Simulation summary

YCoC2H (No. 38) | PBE | E_form: -0.33 eV per atom
LiTiNS (No. 59) | r²SCAN+rVV10 | E_form: -1.59 eV per atom
silver tetrathiotungstate (No. 121) | HSEsol | E_form: -0.33 eV per atom
Ba4ZrSnO8 (Cmmm) | r2SCAN | E_form: -3.00 eV per atom
LaAuSi (No. 194) | r2SCAN | E_form: -0.93 eV per atom
B2 caesium chloride | r2SCAN | E_form: -2.25 eV per atom; vs experiment: formation enthalpy -446 kJ/mol
Tl2AgAuS2 (No. 2) | optB86b-vdW | E_form: -0.22 eV per atom
MgAl2Se4 (P-3m1) | HSEsol | E_form: -1.10 eV per atom
Fe6Rh2N (No. 65) | r2SCAN | E_form: 0.01 eV per atom
SrThZn4Si4 (No. 123) | r²SCAN+rVV10 | E_form: -0.35 eV per atom
Co2TiTa2Te4 (No. 164) | r²SCAN+rVV10 | E_form: -0.45 eV per atom
HfTi2N3Cl3 (Pmmn) | r2SCAN | E_form: -1.90 eV per atom
CaNi3 (R-3m) | PBEsol | E_form: -0.15 eV per atom
Cs2PtTe2 (No. 71) | r²SCAN+rVV10 | E_form: -0.98 eV per atom
ThU2O6 (No. 71) | r2SCAN | E_form: -3.84 eV per atom
Ni3B4 (Immm) | r2SCAN | E_form: -0.06 eV per atom
tetragonal BaTiO3 (P4mm) | r²SCANh | E_form: -3.43 eV per atom; vs experiment: formation enthalpy -1659.8 kJ/mol (298 K)
chalcopyrite lithium gallium ditelluride | PBE | E_form: -0.63 eV per atom
Cs2GeI4 (No. 42) | r²SCAN+rVV10 | E_form: -1.17 eV per atom
Th2PaO6 (No. 71) | r2SCAN | E_form: -4.06 eV per atom
SiO2 (P61) | PBE | E_form: -2.78 eV per atom; vs experiment: SiO2 (α-quartz, P3121): formation enthalpy -217.5 kcal/mol (rotating-bomb calorimetry)
Mg3Cr3V2S8 (No. 5) | r2SCAN | E_form: -1.21 eV per atom
CsTlI4 (No. 63) | PBE | E_form: -0.74 eV per atom
CaCdSi2O4(OH)4 (P1) | r2SCAN | E_form: -2.13 eV per atom